DFT results

As substituting for Si at the coincidence interface of tetragonal MoSi2(110) with β-Si3N4(0001), substituting on the most compressed Si site, one solute atom per 0.53 nm², matched at 3:1 surface cells, rotated by 29.9°, Si3N4 strained by 3.1% and 2.8% by r2SCAN (remark: not checked against measurements; an idealized interface, with no sites tried inside the Si3N4) => segregation energy E_seg (zero: solute substituting in bulk MoSi2, negative: bound) 0.20 eV
As substituting for Si at the coincidence interface of tetragonal MoSi2(110) with N-terminated TiN(111), one impurity atom per 0.71 nm², near-coincidence match of 4:9 surface cells, in-plane rotation 0.1°, misfit accommodated by straining TiN 0.9% and 0.6% by r2SCAN (remark: not checked against measurements; an idealized interface, with no sites tried inside the TiN) => minimum segregation energy over all sites, relative to a substitutional site in bulk MoSi2 (negative if bound) -0.93 eV
Ru on Si sites at the (211) twin boundary in C11b MoSi2, solute on the Si site 0.7 Å away from the interface plane, boundary area of 0.85 nm² per solute atom by r2SCAN (remark: not checked against measurements; may not be fully relaxed) => segregation energy E_seg (zero: solute substituting in bulk MoSi2, negative: bound) -2.17 eV